formula  space group  system  functional  result
InGaTe3  P21/c  (001) surface, 16.6 Å film  PBEsol  surface energy 0.3 J/m2
rhombohedral Ba3Mg2Al7  R-3m  Hg_Al center (6-fold site), 1 of 28 replaced  r2SCAN  lattice constant a 6.019 Å; mean distance from the doped site to its 6 nearest neighbours 3.024 Å; change in volume per atom 0.418 %